Computed values

compound, case, theory, remark, result
half-monolayer (2×1) phase of O in triply coordinated sites on Mo(110), "C atom (bonded to 3 H and C) of intact adsorbed EtSH, coverage 0.89 per nm²", r²SCAN ΔSCF on r²SCAN+rVV10 geometries, "not checked against measurements; at best metastable, as a reacted form is lower", "initial-state part of the C 1s shift (relative to C bonded to 3 H and C in gaseous EtSH, after adding the adsorbate-free surface's work function) 1.33 eV"
bare Ir(111) surface, "C atom (in C9H15Pt; bonded to 3 H and Pt; C-Pt 2.05 Å) of the adsorbed product of the step Pt(MeCp)Me3 → C9H15Pt* + H* (Pt(MeCp)Me3 dissociates at a C-H bond of the ring's methyl), coverage 0.98 per nm²", r²SCAN ΔSCF on r²SCAN+rVV10 geometries, not checked against measurements; the product may have lower forms, "initial-state part of the C 1s shift (relative to C bonded to 3 H and Pt in gaseous Pt(MeCp)Me3, after adding the adsorbate-free surface's work function) 2.25 eV"
clean RuAl(110), "C atom (bonded to 3 H and C; 4.0 Å above the adsorbate-free surface's top heavy atom) of intact adsorbed Si(OEt)4, coverage 1.00 per nm²", r²SCAN ΔSCF on r²SCAN+rVV10 geometries, "not checked against measurements; at best metastable, as a reacted form is lower", "initial-state part of the C 1s shift (relative to C bonded to 3 H and C in gaseous Si(OEt)4, after adding the adsorbate-free surface's work function) 0.96 eV"
β-Si3N4 (0001) facet functionalized with NH2 at 6.0/nm² and NH at 6.0/nm², "C atom (in a molecule with no bond to the surface; bonded to 2 O and C) of intact adsorbed acetic acid, coverage 0.67 per nm²", r²SCAN ΔSCF on r²SCAN+rVV10 geometries, not checked against measurements, ΔBE_initial-state(C 1s) vs. C bonded to 2 O and C in AcOH(g) -1.04 eV
"Si(100)-(2×1), with one Cl on each dimer atom", "C atom (in C2HF3O2; bonded to 3 F and C) of reacted CF3COOH (inserted into a surface Si-Si bond), coverage 0.85 per nm²", r²SCAN ΔSCF on r²SCAN+rVV10 geometries, not checked against measurements; other products may be lower, ΔBE_initial-state(C 1s) vs. C bonded to 3 F and C in CF3COOH(g) 0.15 eV
monoclinic gallium sesquioxide, "carbon–nitrogen complex (C_{O}–N_{O}), charge +1, on the O site with 3 Ga at 1.84 to 1.94 Å, atom: C with 1 N at 1.30 Å and 2 Ga at 1.96 to 2.06 Å, part of the defect", r²SCAN ΔSCF, such values missed their lab check, C 1s initial-state CLS vs. C_i (q = +4) -6.52 eV
"CoSi2(111) without adsorbates, its outer trilayer consisting of one Co plane between two Si planes", "C atom (bonded to 3 H and Si; one of 3 alike) of intact adsorbed SiMe3(NMe2), coverage 0.91 per nm²", r²SCAN ΔSCF on r²SCAN+rVV10 geometries, not checked against measurements, "initial-state contribution to ΔEB(C 1s), referred to the vacuum level by adding the adsorbate-free slab's work function, relative to the C site with one Si and 3 H neighbors in (CH3)3SiN(CH3)2(g) 1.57 eV"
clean NiAl(110), "C atom (bonded to 3 H and Si; one of 3 alike) of intact adsorbed SiMe3(OMe), coverage 1.08 per nm²", r²SCAN ΔSCF on r²SCAN+rVV10 geometries, not checked against measurements, "initial-state part of the C 1s shift (relative to C bonded to 3 H and Si in gaseous SiMe3(OMe), after adding the adsorbate-free surface's work function) 1.29 eV"
"bare cubic TaN(100), distorted", "C atom (bonded to 2 H, O and C) of intact adsorbed EtOH, coverage 0.65 per nm²", r²SCAN ΔSCF on r²SCAN+rVV10 geometries, "not checked against measurements; the thin slab distorts; the surface is metastable, as it has a lower form; the slab is probably too thin, so it may be 0.4 eV off", "initial-state part of the C 1s shift (relative to C bonded to 2 H, O and C in gaseous EtOH, after adding the adsorbate-free surface's work function) 1.21 eV"
"O-terminated TiN(111) (1 ML of O on the sites of the next N layer, with H on one third of the O atoms)", "C atom (bonded to 2 H, C and Ga; one of 3 alike) of intact adsorbed GaEt3, coverage 1.08 per nm²", r²SCAN ΔSCF on r²SCAN+rVV10 geometries, not checked against measurements; an idealized termination, "initial-state part of the C 1s shift (relative to C bonded to 2 H, C and Ga in gaseous GaEt3, after adding the adsorbate-free surface's work function) -0.59 eV"
bare Ru(0001), "C atom (in C6H18HfN3; bonded to 3 H and N; C-N 1.45 Å; one of 5 alike) of the adsorbed product of the step Hf(NMe2)4 → Hf(NMe2)3* + NMe2*, coverage 0.99 per nm²", r²SCAN ΔSCF on r²SCAN+rVV10 geometries, not checked against measurements; the product may have lower forms, "initial-state component of the C 1s chemical shift with respect to C with one N and 3 H neighbours in tetrakis(dimethylamino)hafnium vapour, after addition of the pre-adsorption surface work function 1.95 eV"
SiO2/4H-SiC stack with (0001) and (000-1) interfaces (model 2), "C atom (bonded to 4 Si at 1.74 to 1.84 Å; 2.2 Å from the defect's centre; 1.8 Å into the 4H-SiC from the interface at the Si face (0001) of 4H-SiC) at a C dangling bond (backed by three Si, a C adatom over a second-layer C) (charge 0; spin moment 1 μB; 0.4 Å into the amorphous SiO2 from the interface at the Si face (0001) of 4H-SiC) in a stack", PBEsol ΔSCF on HSE06 geometries, atoms' shifts narrowly missed their lab check; one small model of the interface, "C 1s chemical shift due to initial-state effects, relative to the same atom in the defect-free system 0.43 eV; final-state contribution to the C 1s core-level shift relative to the same atom without the defect -0.12 eV"
"amorphous SiO2 after drying, with 1.4 free OH/nm² and exposed, strained Si centers", "C atom (in CHO2; bonded to H and 2 O) of reacted HCOOH (split into CHO2 (on Si) and H (on O)), coverage 0.69 per nm²", r²SCAN ΔSCF on r²SCAN+rVV10 geometries, "not checked against measurements; one small patch, and a learned potential made the glass; the surface is metastable, as it has a lower form; other products may be lower", initial-state part of the C 1s shift (relative to C bonded to H and 2 O in gaseous HCOOH) 1.02 eV